First-principles data

| Compound | Method | Remark | Nearest Se neighbor distance at the minimum-energy binding site [Å] | Δz from the clean surface's topmost atom, at the most stable binding site [Å] | Bader charge at the lowest-energy site [e] | Absolute value of the Hirshfeld-projected spin moment on the adatom, most stable site [μ_B] |
|---|---|---|---|---|---|---|
| lone Al adatom on an octahedrally coordinated (1T) PtSe₂ monolayer | r²SCAN+rVV10 | may depend on the cell and k-mesh | 2.66 | 1.64 | 0.99 | 0.00 |